When an In atom (with a share of the trapped electrons; neighbours O at 2.15, 2.29, 2.32 and 2.40 Å; nearest metal Zn at 2.73 Å; 2.06 Å from the defect) at an O vacancy (charge 0; the missing O was bonded to 2 In, 1 Ga and 1 Zn; nearest metals In at 2.1 Å, Zn at 2.2 Å, In at 2.3 Å, Ga at 2.4 Å and Zn at 3.3 Å) in InGaZnO₄ in the amorphous state is calculated with DFT (r2SCAN) (remark: a learned potential made the glass), the defect-induced increase in the s-electron population of the atom's sphere is 0.23.